{"formula": "H-covered 4H-SiC(000-1) face (H:C = 1:1 in the top layer) after 6.1 H per nm² are replaced by I", "case": "0.98 nm^2 surface supercell", "xc": "r²SCAN+rVV10", "remark": "from a provisional projection; on the hexagonally stacked one of this polytype's two terraces", "mean ICOHP per I–C bond, added I with 1 C neighbours [eV]": -4.71, "mean I-C bond order (ICOBI) for added I bonded to 1 C": 0.90}